| crystal | case | functional | remark | energy of the heaped or upright form less the flat-lying form [eV] |
|---|---|---|---|---|
| a 2-atom W cluster on α-cristobalite SiO2(101) with 4.9 F per nm² | unreacted with the surface | rev-vdW-DF2 | the same calculation in r2SCAN+rVV10 missed its lab check; rests on an intact structure that is metastable against reacting with the surface; the flat form isn't level | 0.79 |
| 2-atom W cluster on TiN(111), with a full layer of O in the places of the next N, and H on one O in three | not reacted with the substrate | r²SCAN+rVV10 | this method missed its lab check; rests on an intact structure that is metastable against reacting with the surface; an idealized termination | 0.49 |
| a 4-atom Bi cluster on Si(111), with one H on each top Si atom | unreacted with the surface | rev-vdW-DF2 | the same calculation in r2SCAN+rVV10 missed its lab check; the flat form isn't level | -1.62 |